DFT results

Fe2SrBa3O9 [P-3m1] was studied in PBE0 (remark: not the ground state), where its calculated largest gap near E_F equals 1.914 eV, its calculated energy gap between occupied and unoccupied states equals 1.914 eV and its largest on-site spin moment equals 2.794 Bohr magnetons. Sr2CaSnTe4 [P2/m] was studied in PBEsol+SOC, where its calculated largest gap near E_F equals 1.614 eV and its calculated energy gap between occupied and unoccupied states equals 1.614 eV.